With DFT-LDA, we obtain for Pca2₁ HfO2 with 3.12% Sr on cation sites, compensated by vacancies on 1.56% of O sites ((111)-oriented film at -2% epitaxial strain, biaxial, one Hf31SrO63 special quasirandom structure, uniform switching through the Pbcm phase, oxygen ions passing through the cation planes) (remark: not checked against measurements) a polarization reversal barrier of 140.4 meV per formula unit, an energy difference between the reversed and initial states at fixed dopant positions of -1.6 meV per formula unit and a Ps = ΔP/2 along the c axis of 63.6 μC/cm2.
Calculations on the aqueous cleavage of the Si-Ge bond of Si(GeH3)F2-GeH3 (a cluster model of SiGe) by F⁻ (3 further explicit waters, etchant at 1 mol/L, associative path) with ωB97M-V/SMD//B3LYP-D4 (remark: this method missed its lab check; no saddle was found, so a constrained structure stands in for it; in ωB97M-V/SMD it lies below a neighboring minimum, so is no barrier from that side) yield a relative Gibbs energy of the third transition state (Si-O bond formation, 25 °C, separated reactants = 0) of 23.8 kJ mol⁻¹.
Calculations on the isolated neutral He–Cr diatomic system (classical trajectories on the repulsive branch of the lowest potential curve found, at the stated c.m. energy) with scalar-relativistic ωB97M-V (remark: not checked against measurements) yield a diffusion cross section at 100 eV of 1.22 Å², a diffusion cross section at 300 eV of 0.568 Å², a diffusion cross section at 1000 eV of 0.219 Å² and a diffusion cross section at 3000 eV of 0.0722 Å².
With r²SCAN + transition-state theory with r²SCAN vibrations, we obtain for the lanthanum adatom on the lanthanum-terminated (331) face of C15-phase Al2La (ideal bulk truncation, energetically most favorable termination) (remark: this method missed its lab check on pure metals' adatoms; its lowest form is La on Al's site plus Al adatom; uses lower magnetic states in which it wasn't relaxed; this ideal face wouldn't be stable in equilibrium) a decimal logarithm of the defect diffusivity in cm²/s for surface migration along [-110] at 300 °C of -10.5, a log10 surface mass diffusivity δD [cm³/s], stoichiometric crystal, [-110] direction, 100 °C of -26.0, a log10 surface mass diffusivity δD [cm³/s], stoichiometric crystal, [-110] direction, 300 °C of -20.7 and a log10 surface mass diffusivity δD [cm³/s], stoichiometric crystal, [-110] direction, 400 °C of -19.2.
Calculations on the reaction Ru(tmm)(CO)3(g) + 20/3 [Al(CH3)2Cl]2(g) + 4/3 H2(g) → RuAl2(s) + 14/3 AlH(CH3)2(g) + 20/3 Al(CH3)Cl2(g) + 2 C2H2(g) + 3 CO(g) + 32/3 CH3(g) (tmm: trimethylenemethane) with ωB97M-V with measured sublimation enthalpies and rev-vdW-DF2's formation energy of the solid (remark: this method missed its lab check) yield a ΔHr at 298 K of 33.90 eV.
With rev-vdW-DF2, we obtain for the reaction of adsorbed MoO2Cl2 with adsorbed Si(CH3)3 to form adsorbed MoO2Cl and SiCl(CH3)3 on Mo(110) (remark: this method missed its lab check) an energy barrier measured from the isolated adsorbed reactants of 2.30 eV.
With r²SCAN+rVV10, we obtain for layered hexagonal Al0.75Sc0.25N, held flat, with Zr substituted on 18.8% of cation sites and 6.25% of cation sites left vacant for charge compensation (fully relaxed, single Al24Sc12Zr9N48 SQS) a mean Al charge state from Bader partitioning, positive for electron loss of 2.50 e, a mean Zr charge state from Bader partitioning, positive for electron loss of 2.32 e, a mean Sc charge state from Bader partitioning, positive for electron loss of 1.89 e and a mean N charge state from Bader partitioning, positive for electron loss of -2.16 e.
With B2GP-PLYP-D3(BJ)//ωB97X-D3(BJ), we obtain for the gas-phase dissociative electron attachment e⁻ + VI2 → VI⁻ + I (remark: not checked against measurements; a ground state's spin is unsure) a thermodynamic threshold (T = 0 K) of 2.14 eV.
With rev-vdW-DF2, we obtain for W_6 cluster on 1L-MoTe2 (most stable cluster geometry obtained, surface reaction not included) (remark: the same calculation in r2SCAN+rVV10 missed its lab check; an atom lies within the surface; includes the cost of raising sunken adatoms to the surface; rests on an intact structure that is metastable against reacting with the surface) a −E_form per atom of the adsorbed cluster, relative to isolated adatoms (positive = stable) of 0.23 eV and a detachment energy of one atom to an isolated adatom of 1.50 eV.
Calculations on wurtzite ZnO with 33.3% Mg on the cation sublattice (single-domain (0001) epitaxial film, -1% biaxial strain, alloy modeled by one Zn32Mg16O48 SQS) with DFT-LDA (remark: not checked against measurements) yield a C11 of 217 GPa, a C12 of 133 GPa, a C13 of 118 GPa, a C33 of 230 GPa and a C44 of 39 GPa.
Calculations on a Zn atom (bonded to 5 O; 3.78 Å from the defect) at an O vacancy holding one H (charge -1; as H on metal; the missing O was bonded to 1 In and 3 Zn; nearest metals Zn at 1.6 Å, Zn at 1.8 Å, In at 2.0 Å, Zn at 2.1 Å and Zn at 3.5 Å) in amorphous indium gallium zinc oxide with an atomic ratio of In:Ga:Zn = 1:1:4 with LAK on r²SCAN geometries (remark: such values missed their lab check; a learned potential made the glass; it may ionize in a larger cell; metals trap two of the electrons, and in HSE06 such forms are almost never as stable as charge +1) yield a ⁶⁷Zn NQCC (C_Q) of 31.8 MHz.
Calculations on H3PO4-assisted hydrolysis of the Si–N bond of Si(OH)-NH at a corner of the Si4(NH)6 cage (silicon nitride cluster model, other corners H-terminated) in aqueous solution (3 extra explicit H2O, [etchant] = 1 M, associative alternative to the lowest pathway found) with PBE0-D3(BJ)/SMD//B3LYP-D4 (remark: this method missed its lab check; ωB97M-V's Si-N barriers are far below those from measured etch rates) yield a largest free energy barrier at 25 °C measured from the reactants or any preceding minimum of 40.6 kJ mol⁻¹.